Formula, Space group, System, Theory, Remark, Result
β-Si3N4, -, "boron interstitial defect (B(i)), direction-averaged, q = +1, n_def = 1e20 cm⁻³, carrier-phonon scattering not included", HSE06 (partly with r²SCAN force constants) + T-matrix and Boltzmann transport, the same calculation in r2SCAN missed its lab check on dopants that give free carriers; the defect's scattering is probably a little low; this method makes the pure crystal's conductivity far too high; a defect's relative effect may be much too large, reduction of the lattice thermal conductivity at 300 K 47 %
BN, F-43m, "Mg on B's site, charge +1, 2 unpaired electrons, no free-carrier scattering, 1e20 defects/cm³", HSE06 (partly with r²SCAN force constants) + T-matrix and Boltzmann transport, "the same calculation in r2SCAN missed its lab check on dopants that give free carriers; the defect's scattering is probably a little low; leaves out scattering by the defect's spin or reorientation; rough, as its spin state depends on the k-points", reduction of the lattice thermal conductivity at 300 K 58 %; added thermal resistivity at 300 K 1.5 m K/kW
cubic InP, No. 216, "lithium interstitial defect (Li(i)), 1×10²⁰ cm⁻³ of defects in the +1 charge state, neglecting phonon-carrier scattering", HSE06 (partly with r²SCAN force constants) + T-matrix and Boltzmann transport, the same calculation in r2SCAN missed its lab check on dopants that give free carriers; the defect's scattering is probably a little low, reduction of the lattice thermal conductivity at 300 K 32 %; added thermal resistivity at 300 K 6.7 m K/kW
4H-SiC, No. 186, "substitutional cobalt on the silicon site (CoSi), hexagonal Si position in the 4H lattice, charge q = -2, 3 unpaired e⁻, free-carrier scattering omitted, defects at 1E20/cm3, directional avg.", r²SCAN + T-matrix and Boltzmann transport, this method missed its lab check on dopants that give free carriers; the defect's scattering is probably a little low; leaves out scattering by the defect's spin or reorientation, reduction of the lattice thermal conductivity at 300 K 51 %; added thermal resistivity at 300 K 2.4 m K/kW
periclase (MgO), -, "copper interstitial defect (Cu(i)), 1×10²⁰ cm⁻³ of defects in the +1 charge state, neglecting phonon-carrier scattering", HSE06 (partly with r²SCAN force constants) + T-matrix and Boltzmann transport, "the same calculation in r2SCAN missed its lab check on dopants that give free carriers; the defect's scattering is probably a little low; may not be converged in the phonon mesh; rough, as an atom is too loosely held to be harmonic", reduction of the lattice thermal conductivity at 300 K 39 %; added thermal resistivity at 300 K 11 m K/kW
zinc-blende GaAs, F-43m, "Sn on As's site, charge -1, no free-carrier scattering, 1e20 defects/cm³", PBEsol (partly with r²SCAN force constants) + T-matrix and Boltzmann transport, the same calculation in r2SCAN missed its lab check on dopants that give free carriers; the defect's scattering is probably a little low, reduction of the lattice thermal conductivity at 300 K 27 %; added thermal resistivity at 300 K 11 m K/kW
c-Si, -, "fluorine interstitial defect (F(i)), 1×10²⁰ cm⁻³ of defects in the -1 charge state, neglecting phonon-carrier scattering", HSE06 (partly with r²SCAN force constants) + T-matrix and Boltzmann transport, the same calculation in r2SCAN missed its lab check on dopants that give free carriers, reduction of the lattice thermal conductivity at 300 K 36 %; added thermal resistivity at 300 K 3.2 m K/kW
GaInZnO4, No. 160, "substitutional sodium on the zinc site (NaZn), ordered structure, charge state -1, phonon-carrier scattering neglected, defect concentration 1×10²⁰ cm⁻³, directionally averaged", PBEsol (partly with r²SCAN force constants) + T-matrix and Boltzmann transport, "the same calculation in r2SCAN missed its lab check on dopants that give free carriers; the defect's scattering is probably a little low; the change in the bonds probably reaches beyond the atoms calculated; the real, disordered material conducts heat much less well; probably a little high, from the phonon mesh", reduction of the lattice thermal conductivity at 300 K 7.7 %; added thermal resistivity at 300 K 3.6 m K/kW